Simulation summary

HSE run on Zn4PdCa2Si3 (P-4m2), point defect Au_Zn (site 3 of 3), sublattice concentration 1/12 finished: near-Fermi-level density of states (DOS, window half-width ≈ 0.4 eV) = 0.254 states/eV per atom
HSE run on L12 Ni3Ge(311) surface, 4.3 Å thick film finished: computed band-gap energy = 0.00 eV
r²SCAN run on AgCu3 (P4/mmm), (110) surface, 5.7 Å film finished: mean nearest-neighbour distance = 2.495 Å, distance between the top and bottom atomic planes of the slab = 4.111 Å, minimum nearest-neighbour distance = 2.411 Å
WC run on Sn3GaIn2Ag2 (C222) finished: near-Fermi-level density of states (DOS, window half-width ≈ 0.4 eV) = 0.375 states/eV per atom
HSE run on Al4CS4 (Cmc21) finished: D_calc = 2.321 g/cc, mean nearest-neighbour distance = 2.098 Å, cell length a = 6.784 Å, b-axis length = 10.09 Å, length of lattice vector c = 10.38 Å, average distance from S to its 3 nearest neighbors = 2.294 Å
r²SCAN+rVV10 run on vanadium disulfide (R3m) finished: near-Fermi-level density of states (DOS, window half-width ≈ 0.4 eV) = 0.289 states/eV per atom, spin polarisation near the Fermi level = -59.35 %, maximum site-projected spin moment = 0.945 μB
PBEsol+DMFT run on iron trigallide (P42/mnm), point defect Re_Fe, sublattice concentration 1/8 finished: max. long-lived d moment (PM state) = 0.715 μB, largest instantaneous d-shell magnetic moment = 1.810 μB
r²SCAN+SOC run on Ba2NiSbO6 (Fm-3m), Sn substituting for Sb, 1 in 4 finished: ΔE_sub = 0.30 eV
PBEsol+DMFT run on chalcopyrite AgAlS2 (I-42d), V substituting for Al, 1 in 8 finished: max. long-lived d moment (PM state) = 2.021 μB, largest instantaneous d-shell magnetic moment = 2.312 μB
GGA-PBEsol run on CdSiAsP (I212121) finished: orientationally averaged effective hole mass (harmonic average) = 0.196 m0, maximum phonon frequency at Γ (simulation cell) = 458.0 cm-1, mixing enthalpy with respect to I-42d CdSiP2 and I-42d CdSiAs2 = 6.329 meV per atom
LDA run on Ni2Zr2Sc(100) surface (P4/mbm), 10.9 Å thick film finished: electron work function = 4.06 eV
r²SCAN run on Sn2VTiS8 (C2/m) finished: cell length a = 12.37 Å, b-axis length = 7.363 Å, length of lattice vector c = 6.915 Å